DFT results

GGA-PBEsol gives tetragonal InLa2MgN (P4/mmm) an elastic stiffness coefficient c33 of 92.22 GPa, an elastic stiffness coefficient c44 of 59.25 GPa, an orientationally averaged unscreened plasma frequency of 2.635 eV, a bare in-plane plasma frequency ωp,ab of 2.674 eV, a direction-averaged ρλ of 32.47 10⁻¹⁶ Ω m² and a resistivity–mean free path product in the basal plane of 30.62 10⁻¹⁶ Ω m².